Compound	Symmetry	Method	Result
RhSn	#198	the RPA on formation and cohesion (on r2SCAN's orbitals)	cohesive energy by the RPA 5.02 eV per atom
Li4InF7	#216	the RPA on formation and cohesion (on r2SCAN's orbitals)	cohesive energy by the RPA 4.11 eV per atom
InTi4N3	P63/mmc	the RPA on formation and cohesion (on r2SCAN's orbitals)	cohesive energy by the RPA 5.84 eV per atom
Y5Ir3	#193	the RPA on formation and cohesion (on r2SCAN's orbitals)	cohesive energy by the RPA 6.14 eV per atom; formation energy by the RPA -0.753 eV per atom
CaIr3Si2	Imma	the RPA on formation and cohesion (on r2SCAN's orbitals)	cohesive energy by the RPA 6.13 eV per atom; formation energy by the RPA -0.76 eV per atom
TiPt2	Immm	the RPA on formation and cohesion (on r2SCAN's orbitals)	cohesive energy by the RPA 6.16 eV per atom
Fe9Co7	#221	the RPA on formation and cohesion (on r2SCAN's orbitals)	cohesive energy by the RPA 4.33 eV per atom
SrHg5	#12	the RPA on formation and cohesion (on r2SCAN's orbitals)	cohesive energy by the RPA 0.94 eV per atom; formation energy by the RPA -0.357 eV per atom
yttrium disilicide (YSi2)	#191	the RPA on formation and cohesion (on r2SCAN's orbitals)	cohesive energy by the RPA 4.90 eV per atom; formation energy by the RPA -0.50 eV per atom
Al5O3N3	#25	the RPA on formation and cohesion (on r2SCAN's orbitals)	cohesive energy by the RPA 5.74 eV per atom; formation energy by the RPA -2.30 eV per atom
ordered CaTe0.2S0.8	#139	the RPA on formation and cohesion (on r2SCAN's orbitals)	cohesive energy by the RPA 4.37 eV per atom; formation energy by the RPA -2.27 eV per atom
Hf3GeN	Cmcm	the RPA on formation and cohesion (on r2SCAN's orbitals)	cohesive energy by the RPA 6.65 eV per atom; formation energy by the RPA -1.119 eV per atom